Simulation summary

Task: estimate the r2SCAN result for the lead americium oxide PbAm$_{2}$O$_{2}$ (I4/mmm).
Answer: electrons per atom (filled shells, Pb 6s) 1.5, band centre from the Fermi level (filled shells, Pb 6s) -8.18 eV, electrons per atom (filled shells, Pb 6p) 2.5, band centre from the Fermi level (filled shells, Pb 6p) -1.19 eV, electrons per atom (filled shells, Am 6d) 1.5 and band centre from the Fermi level (filled shells, Am 6d) -3.93 eV

Q: What does r2SCAN give for CaCo$_{2}$B$_{2}$N (I4/mmm)?
A: The electrons per atom (filled shells, Co 3d) is 7.8, the band centre from the Fermi level (filled shells, Co 3d) is -2.10 eV, the electrons per atom (filled shells, B 2p) is 2.4, the band centre from the Fermi level (filled shells, B 2p) is -4.46 eV, the electrons per atom (filled shells, N 2p) is 4.3 and the band centre from the Fermi level (filled shells, N 2p) is -5.80 eV.

Task: estimate the r2SCAN result for K5Y2Si4O13F (P21/m).
Answer: electrons per atom (filled shells, K 3p) 6.0, band centre from the valence band top (filled shells, K 3p) -11.86 eV, electrons per atom (filled shells, Y 4d) 1.2, band centre from the valence band top (filled shells, Y 4d) -2.73 eV, electrons per atom (filled shells, Si 3p) 0.9 and band centre from the valence band top (filled shells, Si 3p) -3.92 eV

Task: estimate the r2SCAN result for the potassium thallium chromium oxide K$_{3}$TlCr$_{2}$O$_{8}$ (P$\bar{3}$m1).
Answer: electrons per atom (filled shells, Cr 3d) 3.9, band centre from the valence band top (filled shells, Cr 3d) -3.85 eV, electrons per atom (filled shells, O 2p) 4.8 and band centre from the valence band top (filled shells, O 2p) -2.28 eV

Task: estimate the r2SCAN result for Mg$_{3}$Pt$_{2}$Zn$_{4}$ intermetallic (P$\bar{3}$m1).
Answer: electrons per atom (filled shells, Pt 5d) 9.4, band centre from the Fermi level (filled shells, Pt 5d) -3.58 eV, electrons per atom (filled shells, Zn 3d) 10 and band centre from the Fermi level (filled shells, Zn 3d) -7.75 eV

Task: estimate the r2SCAN result for Na3Ca2NbO6 (Fddd).
Answer: electrons per atom (filled shells, Nb 4d) 2.6, band centre from the valence band top (filled shells, Nb 4d) -2.87 eV, electrons per atom (filled shells, O 2p) 5.2 and band centre from the valence band top (filled shells, O 2p) -1.33 eV

Task: estimate the r²SCAN+rVV10 result for the cesium potassium sulfide CsK$_{3}$S$_{2}$ (P$\bar{4}$m2).
Answer: electrons per atom (filled shells, Cs 5p) 5.9, band centre from the valence band top (filled shells, Cs 5p) -8.04 eV, electrons per atom (filled shells, K 3p) 6.0, band centre from the valence band top (filled shells, K 3p) -13.52 eV, electrons per atom (filled shells, S 3p) 5.4 and band centre from the valence band top (filled shells, S 3p) -0.48 eV

Task: estimate the r2SCAN result for HfAgAu2 (Fm-3m).
Answer: electrons per atom (filled shells, Hf 5d) 3.2, band centre from the Fermi level (filled shells, Hf 5d) -2.97 eV, electrons per atom (filled shells, Ag 4d) 9.8, band centre from the Fermi level (filled shells, Ag 4d) -4.88 eV, electrons per atom (filled shells, Au 5d) 9.6 and band centre from the Fermi level (filled shells, Au 5d) -5.16 eV

Q: What does r2SCAN give for Ag$_{2}$Au$_{2}$In intermetallic (C2/c)?
A: The electrons per atom (filled shells, In 5p) is 2.5 and the band centre from the Fermi level (filled shells, In 5p) is -3.78 eV.

Q: What does r2SCAN give for MnFe$_{2}$ intermetallic (Cmcm)?
A: The electrons per atom (filled shells, Mn 3d) is 5.7, the band centre from the Fermi level (filled shells, Mn 3d) is -2.84 eV, the electrons per atom (filled shells, Fe 3d) is 6.7 and the band centre from the Fermi level (filled shells, Fe 3d) is -3.02 eV.

Q: What does r²SCAN+rVV10 give for C$_{14}$H$_{18}$Br$_{4}$GeN$_{2}$ (Cmce)?
A: The electrons per atom (filled shells, N 2p) is 3.3, the band centre from the valence band top (filled shells, N 2p) is -5.20 eV, the electrons per atom (filled shells, H 1s) is 0.7, the band centre from the valence band top (filled shells, H 1s) is -5.21 eV, the electrons per atom (filled shells, Ge 4s) is 1.2 and the band centre from the valence band top (filled shells, Ge 4s) is -9.15 eV.

Q: What does r2SCAN give for the calcium nickel palladium arsenide Ca$_{2}$NiPd$_{4}$As$_{3}$ (P$\bar{4}$m2)?
A: The electrons per atom (filled shells, As 4p) is 3.9 and the band centre from the Fermi level (filled shells, As 4p) is -3.84 eV.

Q: What does r2SCAN give for YVNi$_{2}$Sn$_{2}$ intermetallic (Pmn2$_{1}$)?
A: The electrons per atom (filled shells, Y 4d) is 2.3, the band centre from the valence band top (filled shells, Y 4d) is -2.07 eV, the electrons per atom (filled shells, V 3d) is 3.9, the band centre from the valence band top (filled shells, V 3d) is -1.51 eV, the electrons per atom (filled shells, Ni 3d) is 8.8 and the band centre from the valence band top (filled shells, Ni 3d) is -2.06 eV.

Q: What does r²SCAN+U give for the cesium copper cadmium fluoride Cs$_{3}$CuCd$_{2}$F$_{9}$ (C2/m)?
A: The electrons per atom (filled shells, Cs 5p) is 6.0, the band centre from the valence band top (filled shells, Cs 5p) is -5.30 eV, the electrons per atom (filled shells, Cu 3d) is 9.1, the band centre from the valence band top (filled shells, Cu 3d) is -2.86 eV, the electrons per atom (filled shells, Cd 4d) is 9.9 and the band centre from the valence band top (filled shells, Cd 4d) is -5.81 eV.

Task: estimate the r2SCAN result for Ca$_{2}$MgAu$_{3}$ intermetallic (P$\bar{3}$m1).
Answer: electrons per atom (filled shells, Au 5d) 9.8 and band centre from the Fermi level (filled shells, Au 5d) -4.74 eV

Task: estimate the r2SCAN result for Y3ScGa12 (P4/mmm).
Answer: electrons per atom (filled shells, Y 4d) 2.5, band centre from the Fermi level (filled shells, Y 4d) -2.72 eV, electrons per atom (filled shells, Sc 3d) 2.0, band centre from the Fermi level (filled shells, Sc 3d) -2.18 eV, electrons per atom (filled shells, Ga 4s) 1.1 and band centre from the Fermi level (filled shells, Ga 4s) -6.15 eV